formula  space group  case  method  remark  result  experiment
Mg2ZrPbO6  R3  +3% biaxial strain in the (0001) plane, other dimensions held  HSE06+BSE  -  lowest direct exciton binding energy 0.601 eV; energy of the lowest optically active exciton 3.117 eV; RI at 589 nm (incl. excitons) 2.280  -
tetragonal ReRb₂CsO₄  #121  -  HSE06+BSE  -  lowest direct exciton binding energy 2.469 eV  -
Cs2NaNF6  Fm-3m  -  evGW0+BSE  -  lowest direct exciton binding energy 2.434 eV; energy of the lowest optically active exciton 4.154 eV; RI at 589 nm (incl. excitons) 1.754  -
orthorhombic MgHF  #65  -  HSE06+BSE  -  lowest direct exciton binding energy 0.839 eV; RI at 589 nm (incl. excitons) 1.712  -
tetragonal NiFr₂H₄  #139  -  HSE06+BSE  -  lowest direct exciton binding energy 1.740 eV; energy of the lowest optically active exciton 1.686 eV; onset of the high-absorption region (α ≥ 10/μm) 1.672 eV  -
cubic double perovskite strontium aluminum tantalate  -  -  HSE06+BSE  -  lowest direct exciton binding energy 0.748 eV; 589 nm reflectivity 13.86 %; RI at 589 nm 2.186  -
triclinic C₁₄H₁₄N₄O₆  #2  at 1 GPa  HSE06+BSE  -  lowest direct exciton binding energy 1.506 eV  -
monoclinic C₆H₆Se₆  #14  -  HSE06+BSE  -  lowest direct exciton binding energy 0.784 eV; energy of the lowest optically active exciton 2.168 eV  -
cubic Nb₄Li₃NaO₁₂  #229  -  HSE06+BSE  -  lowest direct exciton binding energy 0.394 eV; RI at 589 nm (incl. excitons) 2.459  -
SiO2  C2/m  -  G0W0+BSE  -  lowest direct exciton binding energy 0.646 eV; RI at 589 nm (incl. excitons) 1.721  SiO2 (cristobalite): refractive index 1.487 (at 589 nm); SiO2 (α-quartz, P3121): exciton binding energy 0.6 eV (single crystal, approximate, absorption edge minus first exciton peak)
rhombohedral magnesium carbodiimide  #166  -1% biaxial strain in the (11-20) plane  HSE06+BSE  -  lowest direct exciton binding energy 1.287 eV; RI at 589 nm (incl. excitons) 1.940  -
monoclinic Sc₂Sr₂O₅  #12  -  HSE06+BSE  -  lowest direct exciton binding energy 0.881 eV; energy of the lowest optically active exciton 4.760 eV; RI at 589 nm (incl. excitons) 1.993  -
trigonal BaB₂F₈  #164  on the lattice of SrB2F8  HSE06+BSE  -  lowest direct exciton binding energy 1.697 eV; energy of the lowest optically active exciton 9.026 eV; RI at 589 nm (incl. excitons) 1.457  -
monoclinic Ta₂YLaO₈  #3  -  HSE06+BSE  doubtful  lowest direct exciton binding energy 0.980 eV; RI at 589 nm (incl. excitons) 2.176  -
triclinic C₆H₁₆B₂Cl₄N₂  #2  -  HSE06+BSE  -  lowest direct exciton binding energy 1.708 eV; energy of the lowest optically active exciton 6.196 eV; RI at 589 nm (incl. excitons) 1.726  -
rhombohedral WYbMg₂O₆  #146  on the lattice of Mg2ScWO6  HSE06+BSE  -  lowest direct exciton binding energy 1.302 eV; energy of the lowest optically active exciton 3.998 eV; RI at 589 nm (incl. excitons) 2.141  -